Computed values

DFT (PBE) gives cubic CsHgCl3 (Pm-3m) a lowest optical phonon at the zone centre (negative if imaginary) of 35.13 cm⁻¹.